Computed values

1. rhombohedral Zn₅TeSe₄ in R3m: G0W0@r2SCAN (with r2SCAN's spin-orbit coupling added) calculated smallest direct gap from G0W0 with spin-orbit coupling 1.52 eV, smallest vertical gap minus band gap by single-shot GW including spin-orbit effects 0.00 eV
2. monoclinic RuAsTe in P2₁/c: G0W0@r2SCAN (with r2SCAN's spin-orbit coupling added) calculated smallest direct gap from G0W0 with spin-orbit coupling 0.96 eV, smallest vertical gap minus band gap by single-shot GW including spin-orbit effects 0.40 eV
3. orthorhombic SbAsSe₃ in Pnma: G0W0@r2SCAN (with r2SCAN's spin-orbit coupling added) calculated smallest direct gap from G0W0 with spin-orbit coupling 0.98 eV, smallest vertical gap minus band gap by single-shot GW including spin-orbit effects 0.05 eV
4. orthorhombic Cd₂HgTe₂Se in Cmc2₁: G0W0@r2SCAN (with r2SCAN's spin-orbit coupling added) calculated smallest direct gap from G0W0 with spin-orbit coupling 0.85 eV, smallest vertical gap minus band gap by single-shot GW including spin-orbit effects 0.00 eV